Calculated properties

SevenNet-0 (machine-learned potential) gives Ir₃Au (R3̄m, #166) a lowest zone-centre optic mode frequency (negative when imaginary) of 36.04 cm^-1.
PET-OMAD-S (machine-learned potential) gives BaSrAgBi (F4̄3m, #216) a G_Hill of 17.41 GPa, a modulus of elasticity (Hill average) of 44.10 GPa, a stiffness matrix element C11 of 58.94 GPa, a stiffness matrix element C12 of 17.81 GPa, a stiffness matrix element C44 of 15.57 GPa and a Poisson's ratio (Voigt–Reuss–Hill average) of 0.267.